Calculated properties

Compound & Symmetry & Theory & HfSe₂–TiSe₂ mixing energy (Pca21 endmembers as reference) [meV/atom] \\
\hline
ordered Hf₀.₇₅Ti₀.₂₅Se₂ & P1, No. 1 & GGA-PBEsol & 8.423 \\